Calculated properties

CaCu<sub>2</sub>GaAl (P4/nmm)
functional: r²SCAN
electrons per atom (filled shells, Cu 3d): 9.7
band centre from the Fermi level (filled shells, Cu 3d): -3.44 eV
electrons per atom (filled shells, Ga 4s): 1.3
band centre from the Fermi level (filled shells, Ga 4s): -6.25 eV
electrons per atom (filled shells, Ga 4p): 2.6
band centre from the Fermi level (filled shells, Ga 4p): -2.89 eV

V<sub>12</sub>Ge<sub>3</sub>Sb (Pmmm)
functional: r²SCAN
electrons per atom (filled shells, V 3d): 4.0
band centre from the Fermi level (filled shells, V 3d): -1.45 eV
electrons per atom (filled shells, Ge 4s): 1.3
band centre from the Fermi level (filled shells, Ge 4s): -9.55 eV
electrons per atom (filled shells, Ge 4p): 3.3
band centre from the Fermi level (filled shells, Ge 4p): -3.54 eV

Ca<sub>2</sub>YZn<sub>4</sub>Ge<sub>4</sub> (Immm)
functional: r²SCAN
electrons per atom (filled shells, Y 4d): 2.3
band centre from the Fermi level (filled shells, Y 4d): -2.28 eV
electrons per atom (filled shells, Zn 3d): 10
band centre from the Fermi level (filled shells, Zn 3d): -7.90 eV
electrons per atom (filled shells, Ge 4s): 1.6
band centre from the Fermi level (filled shells, Ge 4s): -9.14 eV

Y<sub>2</sub>Pt<sub>3</sub>InSi<sub>4</sub> (P-4m2)
functional: r²SCAN
electrons per atom (filled shells, In 5p): 2.2
band centre from the Fermi level (filled shells, In 5p): -5.01 eV
electrons per atom (filled shells, Si 3p): 2.9
band centre from the Fermi level (filled shells, Si 3p): -4.31 eV

CaAcAl<sub>3</sub>O<sub>7</sub> (Cmm2)
functional: r²SCAN
electrons per atom (filled shells, O 2p): 5.2
band centre from the valence band top (filled shells, O 2p): -1.85 eV

Mg<sub>2</sub>PdPt (Cmmm)
functional: r²SCAN
electrons per atom (filled shells, Pd 4d): 9.6
band centre from the Fermi level (filled shells, Pd 4d): -3.23 eV
electrons per atom (filled shells, Pt 5d): 9.4
band centre from the Fermi level (filled shells, Pt 5d): -3.42 eV

KZnInCl<sub>4</sub> (P2<sub>1</sub>/m)
functional: r²SCAN+rVV10
electrons per atom (filled shells, In 5p): 0.7
electrons per atom (filled shells, Cl 3p): 5.6
band centre from the valence band top (filled shells, Cl 3p): -2.34 eV

Y<sub>2</sub>MnO<sub>4</sub>(AsO<sub>4</sub>) (I-4m2)
functional: r²SCAN+U
electrons per atom (filled shells, Y 4d): 1.1
band centre from the valence band top (filled shells, Y 4d): -3.57 eV
electrons per atom (filled shells, Mn 3d): 4.8
band centre from the valence band top (filled shells, Mn 3d): -4.33 eV
electrons per atom (filled shells, As 4s): 0.5
band centre from the valence band top (filled shells, As 4s): -8.88 eV